Computed values

## AlN (P6$_{3}$mc, #186), aluminum recoil atom, wurtzite structure, bonded to 4 N, 192-atom cell at 0 K, kicked along [0.78 0.11 -0.89 -1], 52° from pointing at a bonded neighbour, on a line that passes 1.0 Å from the Al atom 4.2 Å ahead, one trajectory after a recoil of 42.8 eV
r2SCAN results
remark: not checked against measurements
energy stored in the relaxed damage: 11.44 eV

## gaseous Sb(OH)2, name: dihydroxoantimony
ωB97X-D3(BJ) results
Hirshfeld charge on the Sb atom: 0.41 e
Hirshfeld charge on each hydroxo ligand: -0.20 e
Hirshfeld spin population on the Sb atom: 0.86
Hirshfeld spin population on each hydroxo ligand: 0.07

## aqueous [As(H3SiO4)(OH)2], trigonal pyramidal, singlet, ligand bound by 1 O, protonated at O ×3; ligand, in any protonation state: silicate
B3LYP-D4/C-PCM with no outer waters results
bond length from As to the ligand's O: 1.813 Å
shortest bond length from As to hydroxide: 1.816 Å
longest bond length from As to hydroxide: 1.836 Å

## gas-phase dissociative electron attachment e⁻ + TeEt2 → TeEt + C2H5⁻
ωB97M-V//ωB97X-D3(BJ) results
remark: not checked against measurements
thermochemical threshold energy at 0 K: 2.35 eV

## am-InGaZnO$_{4}$, Ga atom (with a share of the trapped electrons; neighbours O at 1.88, 1.90 and 1.92 Å; nearest metal Ga at 2.65 Å; 3.6 Å from the defect) at an O vacancy holding one H (charge -1; as H on metal; the missing O was bonded to 1 In and 2 Zn; nearest metals Zn at 1.9 Å, In at 2.2 Å, Zn at 2.4 Å, Ga at 3.0 Å and Zn at 3.5 Å)
r2SCAN results
remark: not checked against measurements; a learned potential made the glass; metals trap two of the electrons, and in HSE06 such forms are almost never as stable as charge +1; without the cell's charged background, about 0.2 eV higher per unit of positive charge; with the core hole its sign may differ
initial-state Ga 1s binding-energy shift (relative to its element's mean in the defect-free film): -0.15 eV
initial-state Ga 1s binding-energy shift (relative to the same atom without the defect): -0.16 eV

## HF adsorbed on α-cristobalite SiO2(101) with 4.9 OCH3 per nm², coverage 0.61 per nm², intact
r2SCAN+rVV10 results
shortest hydrogen bond (F-H···O, from the adsorbate's H to the acceptor): 1.61 Å
largest change in F-H bond length on adsorption: 0.032 Å

## B at the bcc Mo Σ11 (113)[1$\bar{1}$0] symmetric tilt boundary, Γ = 1/0.99 atoms/nm²
r2SCAN results
remark: this method missed its lab check
segregation energy from an interstitial site in bulk Mo (negative if bound) (most stable site): -3.75 eV

## reaction Co(acac)2(g) + 2 SiH3Cl(g) → CoSi2(s) + 3 C2H2(g) + 4 CO(g) + 6 H2(g) + 2 HCl(g), acac: acetylacetonate
ωB97M-V with measured sublimation enthalpies and rev-vdW-DF2's formation energy of the solid results
remark: this method missed its lab check
reaction enthalpy at 298 K: 10.66 eV